First-principles data

r2SCAN predicts that InPtRhZr (I-4m2, no. 119) has a plasma frequency of 2.08 eV, a rms Fermi velocity of 4.13 ×10⁵ m/s, a resistivity times mean free path of 51.1 ×10⁻¹⁶ Ω m², a lowest plasma frequency of 1.69 eV, a highest plasma frequency of 2.69 eV and a resistivity times mean free path along best axis of 33.9 ×10⁻¹⁶ Ω m².
r²SCAN+rVV10 gives MnNa2ScTe4 (P2/m, no. 10) a plasma frequency of 1.86 eV, a rms Fermi velocity of 3.67 ×10⁵ m/s, a resistivity times mean free path of 56.7 ×10⁻¹⁶ Ω m², a lowest plasma frequency of 0.93 eV, a highest plasma frequency of 2.21 eV and a resistivity times mean free path along best axis of 40.2 ×10⁻¹⁶ Ω m².
r2SCAN predicts that Ta2Co21B6 (Fm-3m) has a plasma frequency of 2.90 eV, a rms Fermi velocity of 2.13 ×10⁵ m/s, a resistivity times mean free path of 15.9 ×10⁻¹⁶ Ω m² and a spin polarisation of current of 52 %.
r2SCAN predicts that FeMnPt6 (P4/mmm, no. 123) has a plasma frequency of 5.60 eV, a rms Fermi velocity of 5.41 ×10⁵ m/s, a resistivity times mean free path of 9.79 ×10⁻¹⁶ Ω m², a lowest plasma frequency of 5.42 eV, a highest plasma frequency of 5.69 eV and a resistivity times mean free path along best axis of 9.42 ×10⁻¹⁶ Ω m².
r2SCAN gives Al5CoNi4 (P4/mmm, no. 123) a plasma frequency of 6.10 eV, a rms Fermi velocity of 6.62 ×10⁵ m/s, a resistivity times mean free path of 9.03 ×10⁻¹⁶ Ω m², a lowest plasma frequency of 5.27 eV, a highest plasma frequency of 6.47 eV and a resistivity times mean free path along best axis of 7.99 ×10⁻¹⁶ Ω m².
r2SCAN gives Ca2Ge4MgPt3 (P-4m2, no. 115) a plasma frequency of 5.05 eV, a rms Fermi velocity of 6.46 ×10⁵ m/s, a resistivity times mean free path of 13.1 ×10⁻¹⁶ Ω m², a lowest plasma frequency of 4.33 eV, a highest plasma frequency of 5.37 eV and a resistivity times mean free path along best axis of 11.6 ×10⁻¹⁶ Ω m².
r2SCAN predicts that C4NiSr3 (C2/m, no. 12) has a plasma frequency of 2.61 eV, a rms Fermi velocity of 3.62 ×10⁵ m/s, a resistivity times mean free path of 28.4 ×10⁻¹⁶ Ω m², a lowest plasma frequency of 1.87 eV, a highest plasma frequency of 2.96 eV and a resistivity times mean free path along best axis of 20.8 ×10⁻¹⁶ Ω m².
r2SCAN gives SrIrIn6 (Pmma) a plasma frequency of 3.58 eV, a rms Fermi velocity of 6.91 ×10⁵ m/s, a resistivity times mean free path of 27.9 ×10⁻¹⁶ Ω m², a lowest plasma frequency of 3.08 eV, a highest plasma frequency of 4.16 eV and a resistivity times mean free path along best axis of 22.3 ×10⁻¹⁶ Ω m².